Computed values

reaction 31/5 Ti5Si3(s) + Si3H8(g) → 27/5 Ti5Si4(s) + 4 TiH2(s) / rev-vdW-DF2 (remark: not checked against measurements) / ZPE-uncorrected reaction energy (electronic energies only) -7.47 eV / reaction free energy at 200 °C with each gas at 1 bar -5.71 eV / reaction free energy at 300 °C with each gas at 1 bar -5.37 eV / reaction free energy at 400 °C with each gas at 1 bar -5.02 eV
alpha-quartz SiO2, N–Li complex (N_{O}–Li_{i}), charge +1, spin 1/2, about C1 symmetry, nucleus: O with 2 Si at 1.60 to 1.62 Å, 2.67 Å from the atom with the most spin / hybrid DFT (HSE06) / Np↑ − Np↓ in the atom's PAW sphere 0.023 electrons
hydrolysis of the Ge–O bond in the GeO2 cluster model Ge(OH)3-OGe(OH)3 by H2O in aqueous solution, associative pathway in pure water, 2 extra explicit H2O / r2SCAN-D4/SMD//B3LYP-D4 (remark: this method missed its lab check) / maximum Gibbs energy rise from the reactants or any minimum to a later transition state at 25 °C 44.4 kJ mol⁻¹ / common logarithm of the transition-state theory (TST) rate per bond per second in pure water at 25 °C 5.0
β-ZrF4(-111), ligand transfer F* + AlCl(CH3)2 → CH3* + AlFCl(CH3), which hands CH3 to a top Zr atom (originally bonded to 6 F), 1.80 nm² cell / r2SCAN+rVV10 (remark: this method missed its lab check on barriers; a higher saddle may lie on the way; a lower path may exist; the barrier may be largely the molecule's release from another site) / activation energy from the adsorbed state 0.37 eV / ΔETS (relative to the separated reactants) -0.89 eV / Ea,rev (from the adsorbed products) 0.43 eV